{"compound": "Nb₅SnB₂", "space_group": "I4/mcm", "method": "r²SCAN", "shear modulus of elasticity [GPa]": 119, "E [GPa]": 298, "Poisson's coefficient ν": 0.25, "calculated density [g cm⁻³]": 8.15, "bulk modulus −V(∂P/∂V) [GPa]": 197, "universal anisotropy index A^U": 0.23}
{"compound": "Sc₄PdZn₃", "space_group": "P4/mmm", "method": "r²SCAN", "shear modulus of elasticity [GPa]": 47.5, "E [GPa]": 121, "Poisson's coefficient ν": 0.28, "calculated density [g cm⁻³]": 5.47, "bulk modulus −V(∂P/∂V) [GPa]": 90.1, "universal anisotropy index A^U": 0.77}
{"compound": "La₄Mg₃In", "space_group": "R3̄m", "method": "r²SCAN", "shear modulus of elasticity [GPa]": 21.1, "E [GPa]": 53.2, "Poisson's coefficient ν": 0.26, "calculated density [g cm⁻³]": 4.94, "bulk modulus −V(∂P/∂V) [GPa]": 37.0, "universal anisotropy index A^U": 2.8}
{"compound": "MgGa2Se4", "space_group": "I-4", "method": "r2SCAN+rVV10", "shear modulus of elasticity [GPa]": 21.5, "E [GPa]": 54.9, "Poisson's coefficient ν": 0.27, "calculated density [g cm⁻³]": 4.53, "bulk modulus −V(∂P/∂V) [GPa]": 40.2, "universal anisotropy index A^U": 1.3}
{"compound": "rutile IrO₂", "lab value": "density = 11.7 g/cm³ (tetragonal, 298 K)", "method": "r²SCAN", "shear modulus of elasticity [GPa]": 109, "E [GPa]": 290, "Poisson's coefficient ν": 0.34, "calculated density [g cm⁻³]": 11.7, "bulk modulus −V(∂P/∂V) [GPa]": 292, "universal anisotropy index A^U": 3.4}
{"compound": "Ca2MgSb2", "space_group": "Cmc21", "method": "r2SCAN+rVV10", "shear modulus of elasticity [GPa]": 23.1, "E [GPa]": 57.1, "Poisson's coefficient ν": 0.23, "calculated density [g cm⁻³]": 3.90, "bulk modulus −V(∂P/∂V) [GPa]": 30.8, "universal anisotropy index A^U": 1.7}
{"compound": "Y2Pd6Sb3", "space_group": "P-62m", "method": "r²SCAN", "shear modulus of elasticity [GPa]": 24.4, "E [GPa]": 67.9, "Poisson's coefficient ν": 0.39, "calculated density [g cm⁻³]": 8.67, "bulk modulus −V(∂P/∂V) [GPa]": 105, "universal anisotropy index A^U": 0.48}
{"compound": "TiPSe", "space_group": "Immm", "method": "r²SCAN", "shear modulus of elasticity [GPa]": 87.5, "E [GPa]": 211, "Poisson's coefficient ν": 0.20, "calculated density [g cm⁻³]": 5.25, "bulk modulus −V(∂P/∂V) [GPa]": 117, "universal anisotropy index A^U": 0.33}
{"compound": "CsAgCl2", "space_group": "P4/nmm", "method": "r2SCAN+rVV10", "shear modulus of elasticity [GPa]": 5.7, "E [GPa]": 15.7, "Poisson's coefficient ν": 0.38, "calculated density [g cm⁻³]": 4.25, "bulk modulus −V(∂P/∂V) [GPa]": 22.5, "universal anisotropy index A^U": 9.3}
{"compound": "Sr₂CuGe₂", "space_group": "C2/m", "method": "r²SCAN", "shear modulus of elasticity [GPa]": 29.6, "E [GPa]": 73.6, "Poisson's coefficient ν": 0.24, "calculated density [g cm⁻³]": 5.03, "bulk modulus −V(∂P/∂V) [GPa]": 47.0, "universal anisotropy index A^U": 0.47}
{"compound": "Au₂AsP₂", "space_group": "C2/m", "method": "r²SCAN", "shear modulus of elasticity [GPa]": 33.9, "E [GPa]": 90.2, "Poisson's coefficient ν": 0.33, "calculated density [g cm⁻³]": 8.78, "bulk modulus −V(∂P/∂V) [GPa]": 86.0, "universal anisotropy index A^U": 1.8}
{"compound": "TiMnRhGa", "space_group": "I4̄m2", "method": "r²SCAN", "shear modulus of elasticity [GPa]": 47.3, "E [GPa]": 129, "Poisson's coefficient ν": 0.36, "calculated density [g cm⁻³]": 8.00, "bulk modulus −V(∂P/∂V) [GPa]": 154, "universal anisotropy index A^U": 10}